- SiF3N(CH3)2_ads → SiF2N(CH3)2_ads + F_ads on silicon-terminated TiSi2(111) with the C54 structure: rev-vdW-DF2 (remark: the saddle is mainly another motion than the bond's breaking) r(Si···F) of the scissile bond in the transition structure 1.68 Å, magnitude of the TS imaginary frequency with the slab atoms held fixed 27 1/cm, net Bader charge of the adsorbate at the transition state -0.72 e, ZPE(TS) − ZPE(reactant state) -0.01 eV
- *SiFN(CH3)2 → *SiN(CH3)2 + *F on t-MoSi2(112) (tetragonal phase, Si-terminated): rev-vdW-DF2 r(Si···F) of the scissile bond in the transition structure 1.87 Å, magnitude of the TS imaginary frequency with the slab atoms held fixed 151 1/cm, net Bader charge of the adsorbate at the transition state -0.25 e, ZPE(TS) − ZPE(reactant state) -0.05 eV
- the reaction SiHF2* → SiHF* + F* on Ir(111): rev-vdW-DF2 r(Si···F) of the scissile bond in the transition structure 2.15 Å, magnitude of the TS imaginary frequency with the slab atoms held fixed 134 1/cm, net Bader charge of the adsorbate at the transition state 0.12 e, ZPE(TS) − ZPE(reactant state) -0.05 eV
- SiFCH3(a) → SiCH3(a) + F(a) on the Si-terminated (10-12) face of TaSi2: rev-vdW-DF2 (remark: the surface itself rearranges) r(Si···F) of the scissile bond in the transition structure 2.20 Å, magnitude of the TS imaginary frequency with the slab atoms held fixed 118 1/cm, net Bader charge of the adsorbate at the transition state -0.56 e, ZPE(TS) − ZPE(reactant state) -0.03 eV